{"compound": "RhAgGeS4", "space_group": "Imma", "system": "S_Ge^0, 28-atom supercell", "method": "HSE06 hybrid DFT", "theoretical maximum gap around the Fermi energy [eV]": 1.169, "theoretical energy separation between the highest filled and lowest empty states [eV]": 1.169}
{"compound": "CuIrMg4", "space_group": "P4/mmm", "system": "Mg_Cu^0, vs. pure elements, 24 atoms/cell", "method": "optB88-vdW", "remark": "doubtful: it includes the strain energy of another functional's geometry", "energy of formation [eV]": 0.84}
{"compound": "PtRhScY", "space_group": "P4mm", "system": "V_Pt^0, 32-atom supercell", "method": "BEEF-vdW", "density of states within about 0.4 eV of the Fermi energy [states/eV per atom]": 0.582}
{"compound": "Hg2CuNa3Ge2S8", "space_group": "C2", "method": "r2SCAN meta-GGA", "heat of formation [eV atom⁻¹]": -0.64}
{"compound": "Pd2Si", "space_group": "P-62m", "system": "Re substituting for Si (site 2 of 2), 11.1% Re", "method": "HSE12s", "density of states within about 0.4 eV of the Fermi energy [states/eV per atom]": 0.235}
{"compound": "Sn5Cu2AgAu4", "space_group": "P3m1", "method": "r2SCAN+D3(BJ)", "density of states within about 0.4 eV of the Fermi energy [states/eV per atom]": 0.355}
{"compound": "Gd2Ge2O7", "space_group": "P1", "system": "Sn_Ge (site 4 of 4), on 1 of 8 sublattice sites", "method": "DFT (PBEsol)", "lattice parameter along the a axis [angstrom]": 6.740, "unit-cell edge length b [angstrom]": 6.834, "lattice parameter c [angstrom]": 6.886, "average bond length at the dopant site (4 nearest neighbors) [angstrom]": 1.961, "relative change in volume per atom [%]": 1.291}
{"compound": "TlRbS", "space_group": "C2/m", "system": "(110) surface plane, thickness t = 16.8 Å", "method": "DFT-LDA", "VBM depth below vacuum [eV]": 3.68}
{"compound": "Ti4Nb4Zn", "space_group": "I4/mmm", "method": "PET-MAD-S 1.6 (machine-learned potential)", "c44 [GPa]": 37.06, "Poisson's ratio (Voigt–Reuss–Hill average)": 0.382, "aggregate compressional wave velocity VP [km s⁻¹]": 4.925, "polycrystalline transverse sound velocity [km s⁻¹]": 2.156, "Debye temperature from elastic constants [K]": 281.0}
{"compound": "Ga2CuRh4Fe", "space_group": "P4/mmm", "system": "V_Fe^0, vs. pure elements, 32 atoms/cell", "method": "SevenNet-0 (machine-learned potential)", "energy of formation [eV]": 1.17}
{"compound": "hcp Hf", "space_group": "P63/mmc", "system": "(0001) surface plane, thickness t = 7.5 Å", "method": "r2SCAN meta-GGA", "WF [eV]": 4.33, "expt.": "Hf (P63/mmc): work function = 3.53 eV (thermal work function, thermionic)"}
{"compound": "Lu2S2Te", "space_group": "Immm", "method": "r2SCAN meta-GGA", "bulk modulus K [GPa]": 54}
{"compound": "Li2NbF6", "space_group": "P-31m", "system": "(10-10) surface, 17.1 Å film", "method": "r2SCAN meta-GGA", "density of states within about 0.2 eV of the Fermi energy [states/eV per atom]": 1.474}
{"compound": "AgRh5Se8", "space_group": "I-4m2", "system": "neutral Rh vacancy (6-fold site), 28-atom cell, from the pure elements", "method": "DFT (PBEsol)", "energy of formation [eV]": 1.90}
{"compound": "SnZrTe4", "space_group": "P2/m", "method": "DFT-LDA", "heat of formation [eV atom⁻¹]": -0.47}
{"compound": "ordered Sn0.5Ge0.5Te", "space_group": "Fdd2", "system": "V_Ge^0, 32-atom supercell", "method": "HSE06 hybrid DFT", "theoretical maximum gap around the Fermi energy [eV]": 0.557, "theoretical energy separation between the highest filled and lowest empty states [eV]": 0.000}
{"compound": "BiInO4", "space_group": "Cmmm", "system": "N_O (next to 2 Bi and 1 In), on 1 of 16 sublattice sites", "method": "mBJ", "net spin magnetization integrated over the cell [μ_B]": 1, "highest spin moment of any atom [μ_B]": 0.686}
{"compound": "Ni3PdCo2", "space_group": "C2/m", "system": "(010) surface plane, thickness t = 11.4 Å", "method": "r2SCAN meta-GGA", "theoretical Eg [eV]": 0.00}
{"compound": "YScCu", "space_group": "I4mm", "system": "(110) surface, 9.4 Å film", "method": "r2SCAN+D3(BJ)-ATM", "theoretical Eg [eV]": 0.00}
{"compound": "As2Te3", "system": "Cl substituting for Te (3-fold site) in a sheet, 16.7% Cl", "method": "HSE06 hybrid DFT", "remark": "doubtful", "WF [eV]": 5.13}
{"compound": "Al2ZnO4 spinel", "space_group": "Fd-3m", "system": "Ru_Al, on 1 of 8 sublattice sites", "method": "HSE06 hybrid DFT", "lattice parameter along the a axis [angstrom]": 8.141, "average bond length at the dopant site (6 nearest neighbors) [angstrom]": 2.041, "relative change in volume per atom [%]": 2.241}
{"compound": "In3Te2", "system": "slab cut parallel to the (11-20) plane, ~9 Å thick", "method": "r2SCAN meta-GGA", "WF [eV]": 4.29}
{"compound": "Rb4PbBr6", "space_group": "R-3c", "system": "In substituting for Pb, 1 in 4", "method": "HSE06 hybrid DFT", "lattice parameter along the a axis [angstrom]": 13.49, "lattice parameter c [angstrom]": 16.65, "average bond length at the dopant site (6 nearest neighbors) [angstrom]": 2.932, "relative change in volume per atom [%]": -0.692}
{"compound": "Hf5N4", "space_group": "I4/m", "system": "(101) surface plane, thickness t = 11.5 Å", "method": "HSEsol", "WF [eV]": 3.23}
{"compound": "URb2O4", "space_group": "I4/mmm", "system": "V_U^0, 35-atom supercell", "method": "TM", "net spin magnetization integrated over the cell [μ_B]": 6.001, "highest spin moment of any atom [μ_B]": 0.811}
{"compound": "ZrLaBa2O6", "space_group": "C2/m", "system": "V_O^0 (3-fold site), vs. pure elements, 30 atoms/cell", "method": "MACE-MPA-0 (machine-learned potential)", "energy of formation [eV]": -0.64}
{"compound": "Sr4Ag", "space_group": "I4/m", "system": "(001) surface, 8.1 Å film", "method": "HSE12s", "WF [eV]": 2.64}
{"compound": "Au5Hf", "space_group": "Cmmm", "method": "HSE06 hybrid DFT", "density of states within about 0.2 eV of the Fermi energy [states/eV per atom]": 0.352}
{"compound": "AlGa2InSe6", "space_group": "C2/c", "system": "(110) surface plane, thickness t = 8.4 Å", "method": "rSCAN", "remark": "doubtful: it includes the strain energy of another functional's geometry", "E_surf [J m-2]": 0.28}
{"compound": "FeCo5Pd", "space_group": "R3m", "system": "(11-20) surface, 5.1 Å film", "method": "DFT (PBEsol)", "density of states within about 0.2 eV of the Fermi energy [states/eV per atom]": 1.105, "spin polarization P close to the Fermi level [%]": -69.87, "highest spin moment of any atom [μ_B]": 2.904}
{"compound": "MgBaF4", "system": "slab cut parallel to the (010) plane, ~7 Å thick", "method": "HISS", "VBM depth below vacuum [eV]": 10.71}
{"compound": "AlGa2InAs4", "space_group": "P-42m", "system": "Pb_In, on 1 of 4 sublattice sites", "method": "HSE06 hybrid DFT", "theoretical maximum gap around the Fermi energy [eV]": 0.933, "theoretical energy separation between the highest filled and lowest empty states [eV]": 0.000}